Calculated properties

Calculations on the Mo 3d5/2 core level of Chevrel-phase YMo6S8 (R-3) with HSE06 hybrid DFT yield a binding energy from the Fermi level of 226.20 eV.